Simulation summary

Q: What does PET-OMAD-S (machine-learned potential) give for rhombohedral lead cadmium sulfide (Pb$_{3}$CdS$_{4}$) (R$\bar{3}$m) (remark: without LO-TO splitting)?
A: The top zone-centre optical mode is 235 cm⁻¹.

Task: estimate the HSE result for hexagonal zirconium copper silicide (ZrCuSi) (P6$_{3}$/mmc) (remark: without LO-TO splitting).
Answer: top zone-centre optical mode 378 cm⁻¹

Task: estimate the GGA-PBEsol result for tetragonal potassium hexaiodotellurate(IV) (I4/m) (remark: without LO-TO splitting).
Answer: top zone-centre optical mode 162 cm⁻¹

Task: estimate the SevenNet-l3i5 (machine-learned potential) result for tetragonal V$_{4}$CrCN$_{4}$ (I4mm) (remark: without LO-TO splitting).
Answer: top zone-centre optical mode 836 cm⁻¹

Q: What does PET-OMat-S (machine-learned potential) give for Hf3Ti3GeSi2 (P-62m) (remark: without LO-TO splitting)?
A: The top zone-centre optical mode is 346 cm⁻¹.

Q: What does HSE give for tetragonal barium gallium niobium oxide (Ba$_{2}$GaNbO$_{6}$) (P4/mmm) (under uniaxial strain of -1.6% in the [100] direction) (remark: without LO-TO splitting)?
A: The top zone-centre optical mode is 698 cm⁻¹.

Q: What does SevenNet-0 (machine-learned potential) give for tetragonal Mn-Nb-Fe compound Mn$_{3}$NbFe$_{2}$ (P4/mmm) (remark: doubtful: it relaxed to a cell whose proportions differ from the given one's by over 8%; without LO-TO splitting)?
A: The top zone-centre optical mode is 257 cm⁻¹.

Task: estimate the PET-OMat-S (machine-learned potential) result for Rb2PdS2 (Cmc21) (remark: without LO-TO splitting).
Answer: top zone-centre optical mode 306 cm⁻¹

Q: What does PET-OMat-S (machine-learned potential) give for orthorhombic Ti-Rh-Pt-Cu compound TiRhPtCu (Pmmm) (remark: without LO-TO splitting)?
A: The top zone-centre optical mode is 222 cm⁻¹.

Q: What does SevenNet-0 (machine-learned potential) give for TbPtC2 (Amm2) (remark: without LO-TO splitting)?
A: The top zone-centre optical mode is 1355 cm⁻¹.

Task: estimate the GGA-PBEsol result for tetragonal lanthanum platinum lead silicide (LaPtPb$_{2}$Si) (I4mm) (remark: without LO-TO splitting).
Answer: top zone-centre optical mode 398 cm⁻¹

Q: What does PET-OMat-S (machine-learned potential) give for orthorhombic Pd-Cu-Sn compound Pd$_{3}$Cu$_{3}$Sn$_{2}$ (Pmmm) (remark: without LO-TO splitting)?
A: The top zone-centre optical mode is 191 cm⁻¹.